Computed values

When Ni-for-Si substitution at one site 5.4 Å below the Si-terminated C49-TiSi2(021) surface (setting with a < c < b) is calculated with rev-vdW-DF2 (remark: the real surface would probably be partly covered by its own adatoms; not fully relaxed), the height of Ni above the clean surface's top atoms is -5.48 Å, the displacement of Ni from the lattice site is 0.13 Å, the distance from Ni to the nearest Si is 2.28 Å, the distance from Ni to the nearest Ti is 2.61 Å, the Bader charge of Ni is -0.76 e and the largest displacement of a host atom is 0.27 Å.